DFT results

compound & system & method & remark & fraction of sites with stable charge state +2 [%] \\
\hline
O-site vacancy in 1:1 Ga:Zn amorphous oxide (cation atomic ratio) & Fermi level at the conduction band minimum (CBM), statistics over 32 possible electron trap sites & DFT-HSE06 & a learned potential made the glass; not checked against measurements & 19 \\